Computed values

Calculations on Hf2GeSiO8 in I-4 with LAK (remark: doubtful: it includes the strain energy of another functional's geometry) yield an E_f of -3.18 eV per atom.